Task: estimate the r2SCAN meta-GGA result for the (101) surface of Fe2Ir3Zn in P4/mmm (7.8 Å film).
Answer: net moment 1.15 μB/atom